At the DFT-PBE level, SrBeTiPb2 [P4/nmm] shows a near-E_F spin polarization of -8.36 %.